DFT results

When Mg2RuB6 [Pbam] is calculated with DFT (r2SCAN), the mean Bader basin volume (Mg) is 5.0 Å³, the mean Bader basin volume (Ru) is 15.0 Å³ and the mean Bader basin volume (B) is 9.8 Å³.
When Ba3In4Sn2 [C2/m] is calculated with DFT (r2SCAN), the shear modulus is 23.0 GPa, the Young's modulus is 56.0 GPa, the Poisson ratio is 0.22, the density is 5.77 g/cm³, the hydrostatic bulk modulus is 30.4 GPa and the universal anisotropy index is 0.83.
We ran hybrid DFT (HSE06) on Nb2RhIrSn2 [Pm] and found that its calculated least direct gap is 1.27 eV, its calculated band gap with spin-orbit coupling is 1.22 eV and its calculated least direct gap with spin-orbit coupling is 1.25 eV.
When HfNi4Ga3 [P4/mmm] is calculated with DFT (r2SCAN), the interband ε2 (0.5 eV) is 34, the interband ε2 (0.75 eV) is 35, the interband ε2 (1 eV) is 24, the interband ε2 (1.25 eV) is 20, the interband ε2 (1.5 eV) is 17 and the interband ε2 (2 eV) is 14.
When C22H32Cl2Cu2N6O10 [P-1] is calculated with r2SCAN+rVV10, the calculated least direct gap is 1.69 eV.
When SrGaSb [Pnma] is calculated with r2SCAN+rVV10, the band centre from the Fermi level (filled shells, Sb 5p) is -2.20 eV.
We ran DFT (r2SCAN) on KThReN4 [P21/m] and found that its electron density of states mass is 1.7 m_e, its effective density of conduction states at 300 K is 5.4e+19 per cm³, its distance to the next conduction band is 0.25 eV, its hole mass is 7.7 m_e, its hole density of states mass is 15 m_e and its effective density of valence states at 300 K is 1.5e+21 per cm³.
We ran r2SCAN+rVV10 on Na2RaSnS4 [I-42m] and found that its volume is 27.0 Å³/atom.
When LaMgNiAl [Cmc21] is calculated with DFT (r2SCAN), the colour CIELAB (L*) is 80, the colour CIELAB (a*) is -2, the colour CIELAB (b*) is 0.00 and the colour CIELAB (C*) is 2.
When ZnTeO4 [Pnc2] is calculated with hybrid DFT (HSE06), the calculated band gap is 2.27 eV.
When ordered In0.2Ga0.6Al0.2 [C2/m] is calculated with DFT (r2SCAN), the mean Bader charge (In) is 0.19 e, the mean Bader charge (Ga) is -0.29 e and the mean Bader charge (Al) is 0.69 e.
When FeRh5Pt6 [Immm] is calculated with DFT (r2SCAN), the volume is 14.4 Å³/atom.
We ran r2SCAN+rVV10 on Tl2ZnGeTe4 [I-42m] and found that its electron mass (in the ab plane) is 0.23 m_e and its electron mass (along c) is 0.22 m_e.
We ran DFT (r2SCAN) on La4RuPd3 [Pmm2] (remark: metallic, and in good metals electrons carry most of the heat) and found that its bulk over shear modulus is 3.73, its longitudinal sound speed is 3.40 km/s, its transverse sound speed is 1.51 km/s, its mean sound speed is 1.70 km/s, its Debye temperature is 174 K and its minimum lattice thermal conductivity is 0.42 W/(m K).
We ran hybrid DFT (HSE06) on Hf13S24 [P-1] and found that its calculated band gap is 0.00 eV.
We ran DFT (r2SCAN) on La2ScZrAs4 [P2/m] and found that its resistivity times mean free path along worst axis is 27.9 ×10⁻¹⁶ Ω m².
When GeHSe [Immm] is calculated with hybrid DFT (HSE06), the calculated band gap is 1.27 eV.
When ZrSnTe3 [Pnma] is calculated with r2SCAN+rVV10 shifted to the HSE06 gap, the refractive index at long wavelengths is 3.78, the electronic permittivity is 14.3, the refractive index at 589 nm is 3.89, the birefringence at long wavelengths is 0.434, the birefringence at 589 nm is 1.076 and the onset of direct absorption at 1 per μm is 0.67 eV.
We ran DFT (r2SCAN) on CuScSnSe3 [Pnma] and found that its field gradient Vzz (Cu) is -0.96 ×10²¹ V/m², its field gradient's asymmetry (Cu) is 0.47, its quadrupole coupling size (Cu) is 5.11 MHz, its highest NQR line (Cu) is 2.65 MHz, its field gradient Vzz (Sc) is 0.59 ×10²¹ V/m² and its field gradient's asymmetry (Sc) is 0.90.
When Tl2AgMnCl6 [I4/m] is calculated with hybrid DFT (HSE06), the calculated gap of one spin is 4.94 eV.
When Ba2RhAgIn6 [P-3m1] is calculated with DFT (r2SCAN), the field gradient Vzz (Ba) is 1.11 ×10²¹ V/m², the field gradient's asymmetry (Ba) is 0.00, the quadrupole coupling size (Ba) is 6.34 MHz, the highest NQR line (Ba) is 3.17 MHz, the field gradient Vzz (Rh) is 1.68 ×10²¹ V/m² and the field gradient's asymmetry (Rh) is 0.00.
When Ta3SeI3Br4 [P3m1] is calculated with r2SCAN+rVV10, the volume is 28.1 Å³/atom.
When Hf10VSb5 [I422] is calculated with DFT (r2SCAN), the electrons per atom (filled shells, Hf 5d) is 3.2, the band centre from the Fermi level (filled shells, Hf 5d) is -1.98 eV, the electrons per atom (filled shells, V 3d) is 3.8, the band centre from the Fermi level (filled shells, V 3d) is -1.45 eV, the electrons per atom (filled shells, Sb 5s) is 1.4 and the band centre from the Fermi level (filled shells, Sb 5s) is -10.64 eV.
We ran r2SCAN + spin-orbit coupling on Na3Bi2InS6 [C2/m] and found that its valence spin splitting is 0.00 meV, its valence spin splitting coefficient α is 0.00 eV Å, its conduction spin splitting is 0.00 meV and its conduction spin splitting coefficient α is 0.00 eV Å.